| Formula | Space group | Case | measured | Theory | Remark | Result |
|---|---|---|---|---|---|---|
| NaCu4S4 | P-3m1 | (11-20) surface, 3.8 Å film | - | r²SCAN | - | electron work function 4.31 eV |
| ordered Ga$_{0.5}$Al$_{0.5}$P$_{0.25}$Sb$_{0.25}$As$_{0.5}$ | Pm | - | - | HSE | - | mixing energy relative to Ga$_2$Al$_2$PAs$_3$ and Ga$_2$Al$_2$PSb$_3$ in the Pmm2 structure 18.91 meV atom⁻¹ |
| Sb$_5$As$_3$Se$_{12}$ | Pm | - | - | rev-vdW-DF2 | - | ΔH$_f$ -0.19 eV per atom |
| Zr$_2$AgSe$_4$ | I4$_1$/amd | Au on the Ag site ($\mathrm{Au_{Ag}}$), on 1 of 4 sublattice sites | - | HSE | - | DOS near E$_F$ (about ±0.4 eV) 0.374 states/eV per atom |
| LaGa$_2$Si$_2$ | P$\bar{3}$m1 | (10$\bar{1}$1)-oriented surface, film thickness 13.0 Å | - | DFT-LDA | - | DOS near E$_F$ (about ±0.2 eV) 0.318 states/eV per atom |
| SnGe$_5$ | C222$_1$ | - | - | HSE | - | DOS near E$_F$ (about ±0.4 eV) 0.016 states/eV per atom |
| Ba$_3$Au$_3$In$_6$Si$_2$Ge | Fmm2 | - | - | WC | doubtful: it includes the strain energy of another functional's geometry | ΔH$_f$ -0.53 eV per atom |
| hafnium germanate | I4$_1$/amd | - | - | SevenNet-l3i5 (machine-learned potential) | - | elastic modulus C$_{44}$ 83.86 GPa; highest Γ-point phonon frequency of the simulation cell 866.7 1/cm; ν (Hill average) 0.311; longitudinal acoustic velocity (polycrystalline average) 6.587 km s⁻¹; transverse sound velocity v$_t$ of the polycrystalline aggregate 3.450 km s⁻¹; elastic Debye temperature θ$_D$ 504.3 K |
| cadmium diarsenide | I4$_1$22 | vanadium on the Cd site, on 1 of 16 sublattice sites | undoped CdAs2 (tetragonal, I4122): band gap = 1.0 eV | DD-RSH-CAM | doubtful | calculated largest energy gap near the Fermi level 0.835 eV |
| SrMg$_2$InSn | I4mm | La on the Sr site ($\mathrm{La_{Sr}}$), on 1 of 9 sublattice sites | - | r²SCAN+SOC | - | DOS near E$_F$ (about ±0.4 eV) 0.276 states/eV per atom |
| ZrNbNiP | P2$_1$/m | (0 1 0)-oriented surface, film thickness 8.9 Å | - | r²SCAN | - | electron work function 3.78 eV |
| ordered GeS$_{0.375}$Se$_{0.375}$Te$_{0.25}$ | Cm | - | - | rVV10 | - | calculated direct band gap 0.915 eV |